[rMS-RPBEl] CdMg₂CaTe₂Se₂ (I4/mmm, #139) (remark: doubtful: the cell and its end members may not have kept one structure): enthalpy of mixing ΔH_mix from the I4/mmm end members CaMg₂CdSe₄ and CaMg₂CdTe₄ = 23.26 meV per atom